{"formula": "K₂AuAsS₄", "sg": "P2₁/m, #11", "xc": "r²SCAN+rVV10 and r²SCAN", "strongest IR peak position [cm^-1]": 384, "intensity of the strongest IR band [km/mol]": 346, "summed IR intensity ΣI_IR [km/mol]": 1481, "frequency of the highest polar LO mode [cm^-1]": 469}
{"formula": "NbOI₂", "sg": "C2, #5", "xc": "r²SCAN+rVV10 and r²SCAN", "strongest IR peak position [cm^-1]": 463, "intensity of the strongest IR band [km/mol]": 4605, "summed IR intensity ΣI_IR [km/mol]": 5140, "frequency of the highest polar LO mode [cm^-1]": 742}
{"formula": "CsLaNb2O7", "sg": "P4/mmm", "xc": "r2SCAN meta-GGA", "strongest IR peak position [cm^-1]": 160, "intensity of the strongest IR band [km/mol]": 4244, "summed IR intensity ΣI_IR [km/mol]": 14967, "frequency of the highest polar LO mode [cm^-1]": 926}
{"formula": "La2MgO2Se2", "sg": "P-4m2", "xc": "r2SCAN meta-GGA", "strongest IR peak position [cm^-1]": 305, "intensity of the strongest IR band [km/mol]": 2646, "summed IR intensity ΣI_IR [km/mol]": 4871, "frequency of the highest polar LO mode [cm^-1]": 544}